{"compound": "(101)-oriented alpha-cristobalite SiO2 with 4.9 Q3 Si-OH surface sites per nm²", "system": "band of the Si-O stretch of OH bonded to Si (mixed with the motion of the slab's own bonds; the lower in wavenumber of 2 such; 2 modes per cell) at the reacting site after the step O-H* + Si(nPr)(OMe)3 → O-Si(nPr)(OMe)2* + MeOH, slab model with a cell area of 1.6 nm²", "method": "PBEsol", "remark": "not checked against measurements; the product may have lower forms", "IIR per cell (E ⊥ surface) [km/mol]": 69}